Calculated properties

r2SCAN+rVV10 predicts that Tl3NpSe4 (C2/c) has a volume of 29.7 Å³ per atom.

r2SCAN predicts that Ba3Au3Sn8 (C2/m) has a volume of 29.8 Å³ per atom.

r2SCAN+U+rVV10 gives BaMnIn2I6 (R3) a volume of 43.2 Å³ per atom.

r2SCAN gives Sc3Sn (I4/mmm) a volume of 23.0 Å³ per atom.

r2SCAN+rVV10 predicts that RbBaTaSe4 (P21/m) has a volume of 33.7 Å³ per atom.

r2SCAN predicts that LiScPtAl (F-43m) has a volume of 15.8 Å³ per atom.

r2SCAN predicts that CaLa5In6 (Cmmm) has a volume of 30.6 Å³ per atom.

r2SCAN+U gives MnPuO4(OH)2 (Cm) a volume of 11.3 Å³ per atom.

r2SCAN gives Sr5ZrTi4O15 (P4/mmm) a volume of 12.4 Å³ per atom.

r2SCAN gives SrAu4In5 (C2/m) a volume of 25.1 Å³ per atom.

r2SCAN gives K2(ClF4)(HF2) (P-1) a volume of 15.1 Å³ per atom.

r2SCAN+rVV10 gives Hg3GaBr (C2) a volume of 26.6 Å³ per atom.